Calculated properties

Crystal; Symmetry; System; Functional; Remark; Binding energy (positive if they attract) (Fermi level at the host's own trapped hole's level) [eV]
monoclinic HfO2; P21/c; In on Hf's site next to Zr on Hf's site; HSE06 hybrid DFT; the host may rearrange around In_Hf(+1); -0.03